Within DFT-LDA, MoZrN2 (space group P-6m2, no. 187) (remark: doubtful) is found to have a mean Fermi velocity ⟨vF⟩ of 2.566 10⁵ m/s.

AIS (AgInS2) (space group P3m1, no. 156) was studied in DFT-LDA (remark: doubtful), where its mean Fermi velocity ⟨vF⟩ equals 2.647 10⁵ m/s.

Within r2SCAN meta-GGA, VRh3 (space group Pm-3m, no. 221) (+0.8% isotropic strain within the (001) plane) is found to have a mean Fermi velocity ⟨vF⟩ of 5.033 10⁵ m/s, a strain energy of 2.359 meV atom⁻¹ and an average in-plane normal stress (+ tensile, − compressive) of 3.562 GPa.

Within DFT (PBEsol), hcp platinum (remark: doubtful) is found to have a mean Fermi velocity ⟨vF⟩ of 3.499 10⁵ m/s.

TiWB2 (space group Amm2) was studied in SCAN (remark: doubtful), where its mean Fermi velocity ⟨vF⟩ equals 4.779 10⁵ m/s.

TiMoRu2 (space group P4/mmm, no. 123) (-1.6% isotropic strain within the (100) plane) was studied in AM05, where its mean Fermi velocity ⟨vF⟩ equals 4.098 10⁵ m/s.

Within rev-vdW-DF2, LiCu3 (space group Pm-3m, no. 221) (cell parameters taken from AuCu3) (remark: doubtful) is found to have a mean Fermi velocity ⟨vF⟩ of 8.113 10⁵ m/s.

Within TASK, anti-CdI2-type tantalum hemicarbide (applied [1-100]–[0001] shear of +3.38%) is found to have a mean Fermi velocity ⟨vF⟩ of 5.011 10⁵ m/s.

Within r2SCAN meta-GGA, Nb2MoRu (space group P4/mmm, no. 123) (remark: doubtful) is found to have a mean Fermi velocity ⟨vF⟩ of 4.163 10⁵ m/s.

Within SCAN, Ba2RhAu (space group R3m, no. 160) (remark: doubtful) is found to have a mean Fermi velocity ⟨vF⟩ of 1.938 10⁵ m/s.

CaIn2Sb (space group P4/mmm, no. 123) was studied in optPBE-vdW (remark: doubtful), where its mean Fermi velocity ⟨vF⟩ equals 7.300 10⁵ m/s.

TiRh3 (space group Pm-3m, no. 221) (+2.4% isotropic strain within the (110) plane) was studied in r2SCAN meta-GGA, where its mean Fermi velocity ⟨vF⟩ equals 3.994 10⁵ m/s, its strain energy equals 23.34 meV atom⁻¹ and its average in-plane normal stress (+ tensile, − compressive) equals 11.15 GPa.